HSE06 run on tetragonal SrCaHgGe in #119 finished: calculated electronic band gap = 0.31 eV
HSE06+D3(BJ) run on InAs in P4/nmm finished: calculated electronic band gap = 0.00 eV; vs lab value: InAs (zincblende, F-43m): band gap = 0.35 eV (300 K)
HSE06 run on MgZn2S3 in P3m1 finished: calculated electronic band gap = 3.51 eV
LDA run on trigonal HgZn2Te3 in #156, sheared by +2.4% between the [1-100] and [11-20] axes (remark: doubtful: the gap is so narrow that the bands may be crossed or inverted) finished: calculated electronic band gap = 0.03 eV
HSE06 run on Mg2CdO3 in P42/mmc, on the lattice of Mg2ZnO3 finished: calculated electronic band gap = 2.89 eV
HSE06 run on cubic Hf3Te in #223 finished: calculated electronic band gap = 0.00 eV
HSE06 run on PbSi7C2Ge6 in Imm2, +0.8% uniaxial strain along [001] finished: calculated electronic band gap = 0.00 eV
r2SCAN run on NbMnAl2 in Imm2 finished: calculated electronic band gap = 0.46 eV
LMBJ run on Ba4CaSe5 in I4/mmm finished: calculated electronic band gap = 2.82 eV
DD-r2SCANH run on Ca3AsBrCl2 in P4/mmm finished: calculated electronic band gap = 3.44 eV
OFR2 run on tetragonal LaTiRh2Zn in #119 finished: calculated electronic band gap = 0.00 eV
HSE06 run on monoclinic Ca4TaNbN6 in #5 finished: calculated electronic band gap = 2.17 eV
PBEsol run on tetragonal Ti3Ru2Zn in #123 finished: calculated electronic band gap = 0.00 eV
WC run on trigonal Ca3Bi2 in #164 finished: calculated electronic band gap = 0.36 eV
HISS run on trigonal TaTiSiC3 in #156 finished: calculated electronic band gap = 0.00 eV
PBEsol run on rhombohedral SrHfO3 in #161, in the unit cell of CaHfO3 finished: calculated electronic band gap = 4.19 eV; vs lab value: unstrained SrHfO3 (cubic perovskite, Pm-3m): band gap = 6.1 eV
PBEsol run on A15 V3Ir, ε_[001] = +1.5%, uniaxial finished: calculated electronic band gap = 0.00 eV; vs lab value: unstrained V3Ir (A15, Pm-3n): band gap = 0 eV (a metal, no gap)
mBJ run on InAl3As4 in Amm2, on the lattice of InAl3P4 finished: calculated electronic band gap = 1.63 eV
HSE06 run on monoclinic CdZn3Hg2S5Se in #8 finished: calculated electronic band gap = 1.40 eV
HSE06 run on HfZnIn2 in C2/m finished: calculated electronic band gap = 0.00 eV
evGW@r2SCAN run on hexagonal ScInSe2 in #194, (0001) in-plane biaxial strain of -1% finished: calculated electronic band gap = 0.58 eV
DSH run on orthorhombic LiMgTlO3 in #44 finished: calculated electronic band gap = 2.64 eV
PBEsol run on Mg2Zn3S5 in I-4m2 finished: calculated electronic band gap = 2.44 eV
r2SCAN run on tetragonal MgHg2ZnSe4 in #111 finished: calculated electronic band gap = 0.71 eV
r2SCAN run on tetragonal MgCdPt2In2 in #115, (001) in-plane biaxial strain of +1% finished: calculated electronic band gap = 0.00 eV
B3LYP run on monoclinic NaGaAs in #12, (001) in-plane biaxial strain of -2% finished: calculated electronic band gap = 1.18 eV
HSE06 run on hexagonal Zr6GaZn in #187 finished: calculated electronic band gap = 0.00 eV
r2SCAN run on orthorhombic ZrAgInAl in #47 finished: calculated electronic band gap = 0.00 eV
optB88-vdW run on tetragonal AgSc2AsSe2 in #119, ε_[100] = +2%, uniaxial finished: calculated electronic band gap = 1.07 eV
LDA+U run on MgYAlPb2 in P3m1 finished: calculated electronic band gap = 0.00 eV
HSE06 run on tetragonal TiHfCN in #119 finished: calculated electronic band gap = 0.00 eV
GLLB-SC run on orthorhombic BaSrGa4S4Se4 in #21, 4 GPa finished: calculated electronic band gap = 3.62 eV